Simulation summary

Calculations on monoclinic As4 Ca4 Ga1 Li1 in No. 8 (uniaxially strained by +0.8% along [001]) with HSE06@PBE yield a calculated band-gap energy of 0.81 eV.
Calculations on trigonal Ru2 Se3 Te1 in No. 156 with DFT (LDA) yield an electronic density of states near the Fermi level (within about 0.2 eV) of 0.822 states/eV per atom.
With DFT (PBE), we obtain for GeSi5 in P31m a formation energy of 0.02 eV atom⁻¹.
With DFT (PBE), we obtain for In4PbSiP4 in Amm2 (remark: doubtful: it includes the strain energy of another functional's geometry) a formation energy of 0.12 eV atom⁻¹.
With DFT (PBE), we obtain for H2CoSeO5 in C2/c (-2% biaxial strain in the (001) plane) a calculated band-gap energy of 0.47 eV.
With DFT (PBE), we obtain for Ni2Ti2N3F3 in R3 (-2% biaxial strain in the (0001) plane) an atomic volume of 11.2 A^3/atom.
Calculations on trigonal Au2 Hf1 O4 Pb1 in No. 164 with MACE-MPA-0 (machine-learned potential) (remark: without LO-TO splitting) yield a highest optical phonon frequency at Γ of 503 cm-1.
Calculations on rhombohedral I1 N1 Na1 Ti1 in No. 160 with PET-OMat-S (machine-learned potential) yield a Voigt–Reuss–Hill shear modulus of 31.03 GPa, a modulus of elasticity (Hill average) of 79.26 GPa, an elastic constant C11 of 142.9 GPa, an elastic constant C12 of 53.05 GPa, an elastic constant C13 of 23.25 GPa and an elastic constant C33 of 80.72 GPa.